Calculated properties

1. glassy Si0.55Al0.45O1.06N0.476: r2SCAN+rVV10 (remark: a learned potential made the glass; this method failed its lab check; its conductivities tend to be low) Allen-Feldman thermal conductivity (100 K) 0.488 W/(m K), Allen-Feldman thermal conductivity (150 K) 0.759 W/(m K), Allen-Feldman thermal conductivity (200 K) 0.964 W/(m K), Allen-Feldman thermal conductivity (250 K) 1.12 W/(m K), Allen-Feldman thermal conductivity (400 K) 1.38 W/(m K), Allen-Feldman thermal conductivity (500 K) 1.47 W/(m K)
2. glassy 42.6Ta2O5-21.3Ga2O3-36.1ZnO (mol%): r2SCAN+rVV10 (remark: a learned potential made the glass; this method failed its lab check; its conductivities tend to be low) Allen-Feldman thermal conductivity (600 K) 0.852 W/(m K)
3. glassy 41.2Nb2O5-21.1Bi2O3-13.2La2O3-24.6ZnO (mol%): r2SCAN+rVV10 (remark: a learned potential made the glass; this method failed its lab check; its conductivities tend to be low) Allen-Feldman thermal conductivity (100 K) 0.371 W/(m K), Allen-Feldman thermal conductivity (150 K) 0.493 W/(m K), Allen-Feldman thermal conductivity (200 K) 0.580 W/(m K), Allen-Feldman thermal conductivity (250 K) 0.642 W/(m K), Allen-Feldman thermal conductivity (400 K) 0.745 W/(m K), Allen-Feldman thermal conductivity (500 K) 0.777 W/(m K)
4. glassy 79Al2O3-21P2O5 (mol%): r2SCAN+rVV10 (remark: a learned potential made the glass; this method failed its lab check; its conductivities tend to be low) Allen-Feldman thermal conductivity (600 K) 1.37 W/(m K)
5. glassy 55.6TiO2-33.3HfO2-11.1La2O3 (mol%): r2SCAN+rVV10 (remark: a learned potential made the glass; this method failed its lab check; its conductivities tend to be low) Allen-Feldman thermal conductivity (100 K) 0.399 W/(m K), Allen-Feldman thermal conductivity (150 K) 0.573 W/(m K), Allen-Feldman thermal conductivity (200 K) 0.704 W/(m K), Allen-Feldman thermal conductivity (250 K) 0.800 W/(m K), Allen-Feldman thermal conductivity (400 K) 0.955 W/(m K), Allen-Feldman thermal conductivity (500 K) 1.00 W/(m K)
6. glassy Ge37Te63: r2SCAN+rVV10 (remark: a learned potential made the glass; this method failed its lab check; its conductivities tend to be low) Allen-Feldman thermal conductivity (100 K) 0.133 W/(m K), Allen-Feldman thermal conductivity (150 K) 0.138 W/(m K), Allen-Feldman thermal conductivity (200 K) 0.139 W/(m K), Allen-Feldman thermal conductivity (250 K) 0.140 W/(m K), Allen-Feldman thermal conductivity (400 K) 0.141 W/(m K), Allen-Feldman thermal conductivity (500 K) 0.142 W/(m K)
7. glassy Ge44As21Se35: r2SCAN+rVV10 (remark: a learned potential made the glass; this method failed its lab check; its conductivities tend to be low) Allen-Feldman thermal conductivity (100 K) 0.185 W/(m K), Allen-Feldman thermal conductivity (150 K) 0.199 W/(m K), Allen-Feldman thermal conductivity (200 K) 0.206 W/(m K), Allen-Feldman thermal conductivity (250 K) 0.209 W/(m K), Allen-Feldman thermal conductivity (400 K) 0.213 W/(m K), Allen-Feldman thermal conductivity (500 K) 0.213 W/(m K)
8. glassy 70.2Al2O3-24.6MgO-5.3Ta2O5 (mol%): r2SCAN+rVV10 (remark: a learned potential made the glass; this method failed its lab check; its conductivities tend to be low) Allen-Feldman thermal conductivity (100 K) 0.517 W/(m K), Allen-Feldman thermal conductivity (150 K) 0.822 W/(m K), Allen-Feldman thermal conductivity (200 K) 1.06 W/(m K), Allen-Feldman thermal conductivity (250 K) 1.23 W/(m K), Allen-Feldman thermal conductivity (400 K) 1.51 W/(m K), Allen-Feldman thermal conductivity (500 K) 1.61 W/(m K)